Simulation summary

At the r2SCAN level, an O atom (bonded to 4 Zn; 2.97 Å from the defect) at an O vacancy holding one H (charge +1; as H on metal; the missing O was bonded to 1 Ga and 3 Zn; nearest metals Zn at 1.9 Å, Ga at 2.0 Å, Zn at 2.0 Å, Zn at 2.4 Å and Zn at 3.1 Å) in a-GaZnO (Ga:Zn = 1:5) (remark: not checked against measurements; a learned potential made the glass; without the cell's charged background, about 0.2 eV higher per unit of positive charge; with the core hole its sign may differ) shows an initial-state contribution to the O 1s binding energy shift from the average over O atoms in the defect-free film of -0.11 eV and an O 1s binding energy shift in the initial-state approximation, relative to the same atom without the defect of 0.42 eV.
According to r2SCAN, an O atom (bonded to 3 In and 1 Ga; 2.59 Å from the defect) at an O vacancy with one H 3.6 Å away (charge -1; as H on metal; the missing O was bonded to 2 In and 1 Zn; the metals nearest to the vacant site are Zn at 1.4 Å, Ga at 1.5 Å, In at 2.4 Å, Zn at 2.9 Å and Zn at 3.5 Å) in a-InGaZnO₄ obtained at a quenching rate of 3 K ps⁻¹ (remark: not checked against measurements; a learned potential made the glass; metals trap two of the electrons, and in HSE06 such forms are almost never as stable as charge +1; without the cell's charged background, about 0.2 eV higher per unit of positive charge; with the core hole its sign may differ) has an initial-state contribution to the O 1s binding energy shift from the average over O atoms in the defect-free film of 0.07 eV and an O 1s binding energy shift in the initial-state approximation, relative to the same atom without the defect of -0.24 eV.
According to r2SCAN, an O atom (bonded to 1 In and 3 Zn; 3.33 Å from the defect) at an O vacancy (charge 0; the missing O was bonded to 4 Zn; nearest metals Zn at 1.2 Å, Zn at 1.5 Å, Zn at 2.6 Å, Zn at 3.0 Å and Zn at 3.0 Å) in a-InZnO (In:Zn = 1:3) (remark: not checked against measurements; a learned potential made the glass; it may ionize in a larger cell; includes a lasting rearrangement of the glass; with the core hole its sign may differ) has an initial-state contribution to the O 1s binding energy shift from the average over O atoms in the defect-free film of 0.17 eV and an O 1s binding energy shift in the initial-state approximation, relative to the same atom without the defect of -0.05 eV.
At the r2SCAN level, an O atom (bonded to 4 In; 3.53 Å from the defect) at an O vacancy holding one H (charge -1; as H on metal; the missing O was bonded to 4 In; nearest metals In at 1.7 Å, In at 2.4 Å, In at 2.5 Å, In at 2.5 Å and Zn at 2.8 Å) in amorphous In-Zn oxide (In:Zn = 2:1) (remark: not checked against measurements; a learned potential made the glass; it may ionize in a larger cell; metals trap two of the electrons, and in HSE06 such forms are almost never as stable as charge +1; includes a lasting rearrangement of the glass; without the cell's charged background, about 0.2 eV higher per unit of positive charge; with the core hole its sign may differ) shows an initial-state contribution to the O 1s binding energy shift from the average over O atoms in the defect-free film of 0.32 eV and an O 1s binding energy shift in the initial-state approximation, relative to the same atom without the defect of 0.01 eV.
At the r2SCAN level, an O atom (bonded to 3 In and 1 Zn; 3.89 Å from the defect) at an O vacancy with one H 2.7 Å away (charge -1; as H on metal; the missing O was bonded to 1 In and 3 Zn; the metals nearest to the vacant site are Zn at 1.6 Å, Zn at 1.8 Å, In at 2.0 Å, Zn at 2.2 Å and Zn at 3.1 Å) in amorphous In-Ga-Zn oxide (In:Ga:Zn = 5:1:6) (remark: not checked against measurements; a learned potential made the glass; it may ionize in a larger cell; metals trap two of the electrons, and in HSE06 such forms are almost never as stable as charge +1; without the cell's charged background, about 0.2 eV higher per unit of positive charge; with the core hole its sign may differ) shows an initial-state contribution to the O 1s binding energy shift from the average over O atoms in the defect-free film of -0.26 eV and an O 1s binding energy shift in the initial-state approximation, relative to the same atom without the defect of -0.07 eV.
According to r2SCAN, an O atom (bonded to 3 In; 2.76 Å from the defect) at an O vacancy (charge 0; the missing O was bonded to 1 In and 2 Ga; nearest metals In at 1.4 Å, Ga at 1.8 Å, Ga at 2.3 Å, In at 3.5 Å and In at 3.5 Å) in amorphous 3:1:1 indium-gallium-zinc oxide (remark: not checked against measurements; a learned potential made the glass; it may ionize in a larger cell; with the core hole its sign may differ) has an initial-state contribution to the O 1s binding energy shift from the average over O atoms in the defect-free film of -0.73 eV and an O 1s binding energy shift in the initial-state approximation, relative to the same atom without the defect of 0.20 eV.
According to r2SCAN, an O atom (bonded to 3 In; 3.63 Å from the defect) at an O vacancy (charge +2; the missing O was bonded to 3 In and 1 Zn; nearest metals Zn at 1.8 Å, In at 2.5 Å, In at 2.7 Å, In at 2.7 Å and Zn at 3.0 Å) in amorphous In-Zn oxide (In:Zn = 1:1) (remark: not checked against measurements; a learned potential made the glass; includes a lasting rearrangement of the glass; without the cell's charged background, about 0.2 eV higher per unit of positive charge; with the core hole its sign may differ) has an initial-state contribution to the O 1s binding energy shift from the average over O atoms in the defect-free film of -0.33 eV and an O 1s binding energy shift in the initial-state approximation, relative to the same atom without the defect of -0.22 eV.
At the r2SCAN level, an O atom (bonded to 3 In and 1 Zn; 2.65 Å from the defect) at an O vacancy holding one H (charge -1; as H on metal; the missing O was bonded to 3 In and 1 Zn; nearest metals In at 2.1 Å, In at 2.1 Å, Zn at 2.2 Å, In at 2.6 Å and Zn at 3.7 Å) in amorphous 10:1:1 indium-gallium-zinc oxide (remark: not checked against measurements; a learned potential made the glass; it may ionize in a larger cell; metals trap two of the electrons, and in HSE06 such forms are almost never as stable as charge +1; without the cell's charged background, about 0.2 eV higher per unit of positive charge; with the core hole its sign may differ) shows an initial-state contribution to the O 1s binding energy shift from the average over O atoms in the defect-free film of 0.11 eV and an O 1s binding energy shift in the initial-state approximation, relative to the same atom without the defect of -0.39 eV.
According to r2SCAN, an O atom (bonded to 1 In and 3 Zn; 2.24 Å from the defect) at an O vacancy holding one H (charge -1; as H on metal; the missing O was bonded to 3 In and 1 Zn; nearest metals In at 2.0 Å, Zn at 2.4 Å, In at 2.4 Å, In at 2.5 Å and Zn at 2.9 Å) in amorphous In-Ga-Zn oxide (In:Ga:Zn = 2:1:3) (remark: not checked against measurements; a learned potential made the glass; metals trap two of the electrons, and in HSE06 such forms are almost never as stable as charge +1; includes a lasting rearrangement of the glass; without the cell's charged background, about 0.2 eV higher per unit of positive charge; with the core hole its sign may differ) has an initial-state contribution to the O 1s binding energy shift from the average over O atoms in the defect-free film of -0.25 eV and an O 1s binding energy shift in the initial-state approximation, relative to the same atom without the defect of 0.51 eV.
According to r2SCAN, an O atom (bonded to 3 Ga; to 1 In and 3 Ga without the defect; 2.59 Å from the defect) at an O vacancy holding one H (charge -1; as H on metal; the missing O was bonded to 2 In and 1 Ga; nearest metals In at 1.6 Å, Ga at 1.8 Å, In at 2.5 Å, Ga at 3.1 Å and Ga at 3.3 Å) in a-InGaO (In:Ga = 1:2) (remark: not checked against measurements; a learned potential made the glass; metals trap two of the electrons, and in HSE06 such forms are almost never as stable as charge +1; without the cell's charged background, about 0.2 eV higher per unit of positive charge; with the core hole its sign may differ) has an initial-state contribution to the O 1s binding energy shift from the average over O atoms in the defect-free film of 0.45 eV and an O 1s binding energy shift in the initial-state approximation, relative to the same atom without the defect of -0.26 eV.
According to r2SCAN, an O atom (bonded to 4 Zn; 3.36 Å from the defect) at an O vacancy with one H 2.2 Å away (charge -1; as H on metal; the missing O was bonded to 4 Zn; the metals nearest to the vacant site are Zn at 1.6 Å, Zn at 1.6 Å, Zn at 1.9 Å, Zn at 2.3 Å and Zn at 3.4 Å) in a-InZnO (In:Zn = 1:5) (remark: not checked against measurements; a learned potential made the glass; it may ionize in a larger cell; metals trap two of the electrons, and in HSE06 such forms are almost never as stable as charge +1; without the cell's charged background, about 0.2 eV higher per unit of positive charge; with the core hole its sign may differ) has an initial-state contribution to the O 1s binding energy shift from the average over O atoms in the defect-free film of -0.06 eV and an O 1s binding energy shift in the initial-state approximation, relative to the same atom without the defect of -0.03 eV.
According to r2SCAN, an O atom (bonded to 3 Ga; to 1 In and 2 Ga without the defect; 3.42 Å from the defect) at interstitial H (charge +1; as a hydroxyl; nearest metals Ga at 2.4 Å, In at 2.6 Å, Ga at 2.8 Å, Ga at 2.9 Å and In at 3.0 Å) in a-InGaO (In:Ga = 2:1) (remark: not checked against measurements; a learned potential made the glass; without the cell's charged background, about 0.2 eV higher per unit of positive charge; with the core hole its sign may differ) has an initial-state contribution to the O 1s binding energy shift from the average over O atoms in the defect-free film of 0.52 eV and an O 1s binding energy shift in the initial-state approximation, relative to the same atom without the defect of 0.79 eV.
According to r2SCAN, an O atom (bonded to 1 Ga and 2 Zn; to 1 Ga and 3 Zn without the defect; 2.98 Å from the defect) at an O vacancy (charge +2; the missing O was bonded to 1 Ga and 2 Zn; nearest metals Ga at 2.3 Å, Zn at 2.4 Å, Zn at 2.9 Å, Ga at 2.9 Å and Ga at 3.1 Å) in a-GaZnO (Ga:Zn = 1:1) (remark: not checked against measurements; a learned potential made the glass; without the cell's charged background, about 0.2 eV higher per unit of positive charge; with the core hole its sign may differ) has an initial-state contribution to the O 1s binding energy shift from the average over O atoms in the defect-free film of -0.22 eV and an O 1s binding energy shift in the initial-state approximation, relative to the same atom without the defect of -0.14 eV.
According to r2SCAN, an O atom (of a hydroxyl; neighbours Zn at 1.98 Å (which has 4 O), Zn at 2.15 Å (5 O), In at 2.33 Å (6 O); H at 0.983 Å; 0.98 Å from the defect) at interstitial H (charge +1; as a hydroxyl; nearest metals Zn at 2.4 Å, Zn at 2.4 Å, Zn at 2.5 Å, In at 2.8 Å and Ga at 2.8 Å) in amorphous 1:3:6 indium-gallium-zinc oxide (remark: not checked against measurements; a learned potential made the glass; includes a lasting rearrangement of the glass; without the cell's charged background, about 0.2 eV higher per unit of positive charge; with the core hole its sign may differ) has an initial-state contribution to the O 1s binding energy shift from the average over O atoms in the defect-free film of 0.78 eV and an O 1s binding energy shift in the initial-state approximation, relative to the same atom without the defect of 1.04 eV.
At the r2SCAN level, an O atom (bonded to 1 In, 1 Ga and 2 Zn; 2.76 Å from the defect) at interstitial H (charge -1; as H on metal; nearest metals Zn at 1.6 Å, In at 1.9 Å, Ga at 2.5 Å, Ga at 3.0 Å and Ga at 3.4 Å) in amorphous 1:1:2 indium-gallium-zinc oxide (remark: not checked against measurements; a learned potential made the glass; usually not the lowest form at this charge; includes a lasting rearrangement of the glass; without the cell's charged background, about 0.2 eV higher per unit of positive charge; with the core hole its sign may differ) shows an initial-state contribution to the O 1s binding energy shift from the average over O atoms in the defect-free film of 0.26 eV and an O 1s binding energy shift in the initial-state approximation, relative to the same atom without the defect of -0.04 eV.
According to r2SCAN, an O atom (bonded to 2 Ga and 1 Zn; to 2 Ga and 2 Zn without the defect; 3.73 Å from the defect) at interstitial H (charge -1; as H on metal; nearest metals In at 1.8 Å, In at 2.1 Å, Zn at 3.0 Å, In at 3.1 Å and In at 3.4 Å) in amorphous 4:1:1 indium-gallium-zinc oxide (remark: not checked against measurements; a learned potential made the glass; usually not the lowest form at this charge; without the cell's charged background, about 0.2 eV higher per unit of positive charge; with the core hole its sign may differ) has an initial-state contribution to the O 1s binding energy shift from the average over O atoms in the defect-free film of -0.09 eV and an O 1s binding energy shift in the initial-state approximation, relative to the same atom without the defect of 0.04 eV.
At the r2SCAN level, an O atom (neighbours Ga at 1.83 Å (which has 4 O), Ga at 1.88 Å (4 O), Ga at 1.90 Å (4 O); 3.37 Å from the defect) at an O vacancy holding one H (charge -1; as H on metal; the missing O was bonded to 3 Ga; nearest metals Ga at 1.9 Å, Ga at 2.0 Å, Ga at 2.2 Å, Ga at 3.0 Å and Ga at 3.2 Å) in Ga₂O₃ in the amorphous state (remark: not checked against measurements; a learned potential made the glass; metals trap two of the electrons; without the cell's charged background, about 0.2 eV higher per unit of positive charge; with the core hole its sign may differ) shows an initial-state contribution to the O 1s binding energy shift from the average over O atoms in the defect-free film of 0.35 eV and an O 1s binding energy shift in the initial-state approximation, relative to the same atom without the defect of 0.65 eV.
According to r2SCAN, an O atom (bonded to 3 In; 3.32 Å from the defect) at an O vacancy with one H 3.3 Å away (charge -1; as H on metal; the missing O was bonded to 3 In; the metals nearest to the vacant site are In at 1.4 Å, In at 1.9 Å, In at 2.3 Å, In at 3.1 Å and In at 3.8 Å) in In₂O₃ in the amorphous state (remark: not checked against measurements; a learned potential made the glass; metals trap two of the electrons, and in HSE06 such forms are almost never as stable as charge +1; without the cell's charged background, about 0.2 eV higher per unit of positive charge; with the core hole its sign may differ) has an initial-state contribution to the O 1s binding energy shift from the average over O atoms in the defect-free film of -0.27 eV and an O 1s binding energy shift in the initial-state approximation, relative to the same atom without the defect of -0.04 eV.
According to r2SCAN, an O atom (bonded to 3 Ga; to 4 Ga without the defect; 3.81 Å from the defect) at an O vacancy holding two H (charge 0; as two H on metals; the missing O was bonded to 2 Ga and 1 Zn; nearest metals Ga at 1.8 Å, Ga at 2.4 Å, Zn at 2.6 Å, Ga at 3.0 Å and Ga at 3.6 Å) in amorphous 1:4:1 indium-gallium-zinc oxide (remark: not checked against measurements; a learned potential made the glass; includes a lasting rearrangement of the glass; with the core hole its sign may differ) has an initial-state contribution to the O 1s binding energy shift from the average over O atoms in the defect-free film of 0.46 eV and an O 1s binding energy shift in the initial-state approximation, relative to the same atom without the defect of -0.33 eV.
According to r2SCAN, an O atom (bonded to 3 Ga; 3.08 Å from the defect) at interstitial H (charge +1; as a hydroxyl; nearest metals Ga at 2.4 Å, Ga at 2.4 Å, Ga at 2.8 Å, Zn at 2.9 Å and Ga at 3.0 Å) in a-GaZnO (Ga:Zn = 5:1) (remark: not checked against measurements; a learned potential made the glass; without the cell's charged background, about 0.2 eV higher per unit of positive charge; with the core hole its sign may differ) has an initial-state contribution to the O 1s binding energy shift from the average over O atoms in the defect-free film of 0.43 eV and an O 1s binding energy shift in the initial-state approximation, relative to the same atom without the defect of 0.23 eV.
At the r2SCAN level, an O atom (bonded to 1 In and 3 Ga; 3.00 Å from the defect) at an O vacancy holding one H (charge -1; as H on metal; the missing O was bonded to 1 In, 1 Ga and 2 Zn; nearest metals Zn at 1.8 Å, Zn at 1.9 Å, Ga at 2.1 Å, In at 2.4 Å and In at 3.4 Å) in amorphous In-Ga-Zn oxide (In:Ga:Zn = 2:3:1) (remark: not checked against measurements; a learned potential made the glass; metals trap two of the electrons, and in HSE06 such forms are almost never as stable as charge +1; without the cell's charged background, about 0.2 eV higher per unit of positive charge; with the core hole its sign may differ) shows an initial-state contribution to the O 1s binding energy shift from the average over O atoms in the defect-free film of 0.43 eV and an O 1s binding energy shift in the initial-state approximation, relative to the same atom without the defect of -0.08 eV.
According to r2SCAN, an O atom (bonded to 1 In, 2 Ga and 1 Zn; 3.13 Å from the defect) at interstitial H (charge -1; as H on metal; nearest metals In at 1.8 Å, Ga at 1.9 Å, Ga at 2.7 Å, Ga at 3.2 Å and In at 3.2 Å) in amorphous In-Ga-Zn oxide (In:Ga:Zn = 2:1:1) (remark: not checked against measurements; a learned potential made the glass; the structure isn't a minimum in HSE06; usually not the lowest form at this charge; includes a lasting rearrangement of the glass; without the cell's charged background, about 0.2 eV higher per unit of positive charge; with the core hole its sign may differ) has an initial-state contribution to the O 1s binding energy shift from the average over O atoms in the defect-free film of 0.28 eV and an O 1s binding energy shift in the initial-state approximation, relative to the same atom without the defect of 0.14 eV.
According to r2SCAN, an O atom (bonded to 3 In; 2.54 Å from the defect) at an O vacancy (charge +2; the missing O was bonded to 2 In and 2 Ga; nearest metals Ga at 2.3 Å, In at 2.3 Å, Ga at 2.4 Å, In at 2.6 Å and Ga at 3.4 Å) in a-InGaO (In:Ga = 3:1) (remark: not checked against measurements; a learned potential made the glass; includes a lasting rearrangement of the glass; without the cell's charged background, about 0.2 eV higher per unit of positive charge; with the core hole its sign may differ) has an initial-state contribution to the O 1s binding energy shift from the average over O atoms in the defect-free film of 0.09 eV and an O 1s binding energy shift in the initial-state approximation, relative to the same atom without the defect of 0.37 eV.
At the r2SCAN level, an O atom (bonded to 4 In; 2.97 Å from the defect) at an O vacancy holding one H (charge +1; as H on metal; the missing O was bonded to 3 In and 1 Zn; nearest metals In at 1.8 Å, In at 2.0 Å, Zn at 2.2 Å, In at 2.4 Å and In at 3.4 Å) in a-InZnO (In:Zn = 5:1) (remark: not checked against measurements; a learned potential made the glass; includes a lasting rearrangement of the glass; without the cell's charged background, about 0.2 eV higher per unit of positive charge; with the core hole its sign may differ) shows an initial-state contribution to the O 1s binding energy shift from the average over O atoms in the defect-free film of 0.20 eV and an O 1s binding energy shift in the initial-state approximation, relative to the same atom without the defect of -0.12 eV.
According to r2SCAN, an O atom (bonded to 3 Ga; 2.81 Å from the defect) at an O vacancy holding one H (charge -1; as H on metal; the missing O was bonded to 2 Ga and 1 Zn; nearest metals Ga at 1.4 Å, Zn at 1.8 Å, Ga at 2.2 Å, Ga at 3.1 Å and Ga at 3.2 Å) in amorphous Ga-Zn oxide (Ga:Zn = 2:1) (remark: not checked against measurements; a learned potential made the glass; metals trap two of the electrons; without the cell's charged background, about 0.2 eV higher per unit of positive charge; with the core hole its sign may differ) has an initial-state contribution to the O 1s binding energy shift from the average over O atoms in the defect-free film of 1.04 eV and an O 1s binding energy shift in the initial-state approximation, relative to the same atom without the defect of 0.13 eV.
According to r2SCAN, an O atom (bonded to 1 In and 2 Ga; 2.62 Å from the defect) at interstitial H (charge -1; as H on metal; nearest metals In at 1.8 Å, Ga at 2.5 Å, Ga at 2.7 Å, Ga at 2.9 Å and Ga at 3.0 Å) in amorphous In-Ga oxide (In:Ga = 1:5) (remark: not checked against measurements; a learned potential made the glass; usually not the lowest form at this charge; without the cell's charged background, about 0.2 eV higher per unit of positive charge; with the core hole its sign may differ) has an initial-state contribution to the O 1s binding energy shift from the average over O atoms in the defect-free film of -0.51 eV and an O 1s binding energy shift in the initial-state approximation, relative to the same atom without the defect of -0.65 eV.
According to r2SCAN, an O atom (bonded to 2 In and 1 Zn; 3.12 Å from the defect) at an O vacancy with one H 2.2 Å away (charge -1; as H on metal; the missing O was bonded to 1 In and 3 Zn; the metals nearest to the vacant site are Zn at 1.5 Å, In at 1.9 Å, Zn at 2.4 Å, Zn at 2.5 Å and Zn at 3.7 Å) in amorphous In-Ga-Zn oxide (In:Ga:Zn = 2:1:2) (remark: not checked against measurements; a learned potential made the glass; metals trap two of the electrons, and in HSE06 such forms are almost never as stable as charge +1; without the cell's charged background, about 0.2 eV higher per unit of positive charge; with the core hole its sign may differ) has an initial-state contribution to the O 1s binding energy shift from the average over O atoms in the defect-free film of -0.48 eV and an O 1s binding energy shift in the initial-state approximation, relative to the same atom without the defect of 0.00 eV.
According to r2SCAN, an O atom (bonded to 1 Ga and 3 Zn; 3.48 Å from the defect) at an O vacancy holding two H (charge 0; as two H on metals; the missing O was bonded to 1 Ga and 3 Zn; nearest metals Zn at 2.0 Å, Ga at 2.2 Å, Zn at 2.3 Å, Zn at 2.3 Å and Ga at 3.3 Å) in a-GaZnO (Ga:Zn = 1:2) (remark: not checked against measurements; a learned potential made the glass; with the core hole its sign may differ) has an initial-state contribution to the O 1s binding energy shift from the average over O atoms in the defect-free film of -0.67 eV and an O 1s binding energy shift in the initial-state approximation, relative to the same atom without the defect of -0.01 eV.
At the r2SCAN level, an O atom (bonded to 3 In and 1 Zn; 3.78 Å from the defect) at an O vacancy (charge +2; the missing O was bonded to 2 In and 2 Zn; nearest metals Zn at 2.1 Å, Zn at 2.3 Å, In at 2.4 Å, In at 2.4 Å and Zn at 2.8 Å) in a-InZnO (In:Zn = 1:2) (remark: not checked against measurements; a learned potential made the glass; includes a lasting rearrangement of the glass; without the cell's charged background, about 0.2 eV higher per unit of positive charge; with the core hole its sign may differ) shows an initial-state contribution to the O 1s binding energy shift from the average over O atoms in the defect-free film of -0.04 eV and an O 1s binding energy shift in the initial-state approximation, relative to the same atom without the defect of 0.06 eV.